GaMn2Li2Te5 [P1]
functional: r2SCAN meta-GGA
maximum local magnetic moment: 4.25 Bohr magnetons
saturation magnetic polarisation Js: 0.34 T
absolute spin polarisation at the Fermi level: 100 %
energy by which FM order is favored over the best competing order: 31.5 meV per magnetic atom